DFT results

According to r2SCAN + harmonic transition-state theory, an arsenic dangling bond backed by two Ga atoms and one As atom, near an Al2O3/GaAs(001) (As-terminated) interface (1.2 Å into the GaAs from interface 1, the upper As-terminated (001) face of GaAs against Al2O3, total charge 0, reaction: As• + H2O → As-OH + H) (remark: one path at one site in one model; the released atom ends up bonded, not free; only H's modes are counted; no tunnelling; not checked against measurements) has a H/D KIE for the forward step at 125 °C of 5.5, a H/D KIE for the forward step at 400 °C of 2.8, a kr,H/kr,D at 125 °C of 2.2 and a kr,H/kr,D at 400 °C of 1.8. At the r2SCAN + harmonic transition-state theory level, a Si dangling bond (backed by two Si and one Ge, a centre of the Pb family) near the interface of SiO2 on Si0.5Ge0.5(001) with the in-plane lattice parameter of the Si0.5Ge0.5 fixed to that of Si (0.9 Å into the Si0.5Ge0.5 from interface 1, total charge 0, reaction: Si-H → bare Si + H in a nearby bond) (remark: one path at one site in one model; more than one step, with one saddle converged; only H's modes are counted; no tunnelling; the same calculation in HSE06 missed its lab check) shows a H/D KIE for the forward step at 125 °C of 1.9 and a H/D KIE for the forward step at 400 °C of 1.6. At the r2SCAN + harmonic transition-state theory level, a regular O atom near the interface of amorphous SiO2 on rutile SnO2(101) (0.8 Å into the amorphous SiO2 from interface 1, total charge +1, reaction: O-H → H on another O, sought towards the channel's middle) (remark: one path at one site in one model; a route with other bond changes is lower; only H's modes are counted; no tunnelling; not checked against measurements) shows a H/D KIE for the forward step at 125 °C of 3.5, a H/D KIE for the forward step at 400 °C of 2.3, a kr,H/kr,D at 125 °C of 3.5 and a kr,H/kr,D at 400 °C of 2.3. At the r2SCAN + harmonic transition-state theory level, a Si dangling bond (backed by three Si) near the interface of HfSiO4 on Si(001) (0.5 Å into the Si from interface 2, the lower (001) face of Si against HfSiO4, total charge 0, reaction: Si-H + H2O → Si-OH + H2) (remark: one path at one site in one model; only H's modes are counted; no tunnelling; not checked against measurements) shows a H/D KIE for the forward step at 125 °C of 4.9, a H/D KIE for the forward step at 400 °C of 2.7, a kr,H/kr,D at 125 °C of 2.3 and a kr,H/kr,D at 400 °C of 2.1.